PBEsol gives Ti12NiAl6Si17 [Amm2, orthorhombic] a net magnetization of 0.0 μB per atom.